Computed values

a-InGaZnO4 cooled at a rate of 270 × 10¹² K/s, O atom (bonded to 1 In and 2 Ga; 3.78 Å from the defect) at an O vacancy (charge 0; the missing O was bonded to 1 In and 2 Zn; nearest metals Zn at 1.4 Å, In at 1.7 Å, Zn at 1.8 Å, In at 3.2 Å and Zn at 3.5 Å) by r²SCAN (remark: such values missed their lab check; a learned potential made the glass; the structure isn't a minimum in HSE06; the sign means little, as η is near 1) → quadrupole coupling C_Q of ¹⁷O 3.19 MHz, field-gradient asymmetry η 0.90